compound, case, method, remark, ionization potential [eV]
HfSe₂, two-dimensional crystal, r2SCAN meta-GGA, -, 5.94
GeTe, "sheet, +1% biaxial strain in its plane", DFT (PBEsol), -, 4.20
MgH₂O₂, two-dimensional crystal, DFT (PBEsol), -, 4.48
BSb, sheet, DFT (PBE), -, 4.50
BiSbTe₃, two-dimensional crystal, DFT (PBEsol), -, 5.13
W₂MoS₄Se₂, "two-dimensional crystal, +1% biaxial strain in its plane", RPBE, doubtful, 5.77
AsSbSTe₂, two-dimensional crystal, LAK, doubtful, 5.85
InSbTe₃, "two-dimensional crystal, on the lattice of BiSbTe3", HSE06 hybrid DFT, doubtful, 5.29
GaBCO, two-dimensional crystal, r2SCAN meta-GGA, doubtful, 6.45
ordered InTe₀.₂₅S₀.₇₅, "two-dimensional crystal, +3% biaxial strain in its plane", PW91, doubtful, 5.67
Bi₃SbSe₆, two-dimensional crystal, DFT (PBE), -, 5.53
Sn₂SbPCl₂, two-dimensional crystal, PBEsol+D3(BJ), doubtful, 5.19
AgP₂BiSe₆, two-dimensional crystal, PW91, doubtful, 5.78
MoTe₂, "two-dimensional crystal, +1.5% uniaxial strain in its plane, at right angles to a shortest lattice vector", PW91, -, 4.93
GeBiSbSe₄, two-dimensional crystal, DFT (PBEsol), -, 5.42
In₄Ga₂Se₅S, "two-dimensional crystal, -1.5% biaxial strain in its plane", DFT (PBEsol), doubtful, 6.07